Simulation summary

(0001)-oriented C40 HfSn<sub>2</sub> surface, 7.6 Å thick film | DFT-PBEsol | average nearest-neighbor distance ⟨d<sub>NN</sub>⟩: 2.974 Å | z<sub>max</sub> − z<sub>min</sub> of the slab's atomic positions: 5.300 Å | smallest interatomic separation: 2.863 Å
rock-salt CaSe (Fm-3m), (001) surface, 8.8 Å film | DFT-PBEsol | average nearest-neighbor distance ⟨d<sub>NN</sub>⟩: 2.896 Å | z<sub>max</sub> − z<sub>min</sub> of the slab's atomic positions: 5.950 Å | smallest interatomic separation: 2.857 Å
HfNCl (Pmmn), sheet, 1 layer | PBE+D3(BJ) | average nearest-neighbor distance ⟨d<sub>NN</sub>⟩: 2.278 Å | thickness excluding van der Waals radii: 5.590 Å | lattice constant a: 3.474 Å | b: 4.115 Å
ordered PtGe<sub>0.5</sub>Si<sub>0.5</sub>, (100)-oriented film, approximately 7 Å thick, indexed in the ordered unit cell, with Sn on the outermost Ge sites | DFT-PBEsol | average nearest-neighbor distance ⟨d<sub>NN</sub>⟩: 2.429 Å | thickness excluding van der Waals radii: 6.376 Å | distance from a substituted site to the nearest host atom in the film: 2.708 Å
TiNbO4 (I-4m2), (100) surface, 5.9 Å film | DFT-PBEsol | average nearest-neighbor distance ⟨d<sub>NN</sub>⟩: 1.897 Å | z<sub>max</sub> − z<sub>min</sub> of the slab's atomic positions: 4.525 Å | smallest interatomic separation: 1.790 Å
(100)-oriented orthorhombic ordered Mg<sub>0.5</sub>Zn<sub>0.5</sub>O surface (Cmmm, #65), 7.9 Å thick film | DFT-PBE | average nearest-neighbor distance ⟨d<sub>NN</sub>⟩: 1.915 Å | z<sub>max</sub> − z<sub>min</sub> of the slab's atomic positions: 6.879 Å | smallest interatomic separation: 1.904 Å
MgCuO2 (I41/amd), (001) surface, 9.1 Å film | DFT (LDA) | average nearest-neighbor distance ⟨d<sub>NN</sub>⟩: 2.001 Å | z<sub>max</sub> − z<sub>min</sub> of the slab's atomic positions: 6.897 Å | smallest interatomic separation: 2.000 Å
rock-salt YN (Fm-3m), (110) surface, 6.9 Å film | DFT-PBEsol | average nearest-neighbor distance ⟨d<sub>NN</sub>⟩: 2.219 Å | z<sub>max</sub> − z<sub>min</sub> of the slab's atomic positions: 4.944 Å | smallest interatomic separation: 2.212 Å
orthorhombic In<sub>2</sub>Te<sub>5</sub> (Cmc2<sub>1</sub>, #36), 2D sheet, 1 layer thick | PBE+D3(BJ) | average nearest-neighbor distance ⟨d<sub>NN</sub>⟩: 2.827 Å | thickness excluding van der Waals radii: 4.168 Å | lattice constant a: 4.313 Å | b: 16.34 Å
Ti, (0001) film, about 12 Å thick, with Nb for the outermost Ti | DFT-PBEsol | average nearest-neighbor distance ⟨d<sub>NN</sub>⟩: 2.620 Å | thickness excluding van der Waals radii: 10.81 Å | distance from a substituted site to the nearest host atom in the film: 2.604 Å
(111)-oriented vacancy-ordered double perovskite Cs<sub>2</sub>SnCl<sub>6</sub> surface, 6.2 Å thick film | DFT-r2SCAN | average nearest-neighbor distance ⟨d<sub>NN</sub>⟩: 2.710 Å | z<sub>max</sub> − z<sub>min</sub> of the slab's atomic positions: 2.818 Å | smallest interatomic separation: 2.457 Å
rhombohedral GeSb<sub>2</sub>Se<sub>2</sub>Te<sub>2</sub> (R3m, #160), 2D sheet, 1 layer thick | rev-vdW-DF2 | average nearest-neighbor distance ⟨d<sub>NN</sub>⟩: 2.873 Å | thickness excluding van der Waals radii: 10.83 Å | lattice constant a: 4.109 Å
(10-10)-oriented wurtzite AlAs surface (P6<sub>3</sub>mc, #186), 6.9 Å thick film | DFT-PBEsol | average nearest-neighbor distance ⟨d<sub>NN</sub>⟩: 2.409 Å | z<sub>max</sub> − z<sub>min</sub> of the slab's atomic positions: 5.144 Å | smallest interatomic separation: 2.370 Å
(11-20)-oriented trigonal ZnSnN<sub>2</sub> surface (P3m1, #156), 5.1 Å thick film | DFT-PBEsol | average nearest-neighbor distance ⟨d<sub>NN</sub>⟩: 1.967 Å | z<sub>max</sub> − z<sub>min</sub> of the slab's atomic positions: 3.382 Å | smallest interatomic separation: 1.930 Å
(11-20)-oriented rhombohedral ordered In<sub>0.25</sub>Ga<sub>0.75</sub>Sb surface (R3m, #160), 11.2 Å thick film | DFT-PBE | average nearest-neighbor distance ⟨d<sub>NN</sub>⟩: 2.701 Å | z<sub>max</sub> − z<sub>min</sub> of the slab's atomic positions: 9.963 Å | smallest interatomic separation: 2.657 Å
(010)-oriented orthorhombic ordered Ta<sub>0.5</sub>Nb<sub>0.5</sub>P surface (Pmm2, #25), 14.9 Å thick film | DFT-PBEsol | average nearest-neighbor distance ⟨d<sub>NN</sub>⟩: 2.481 Å | z<sub>max</sub> − z<sub>min</sub> of the slab's atomic positions: 13.27 Å | smallest interatomic separation: 2.380 Å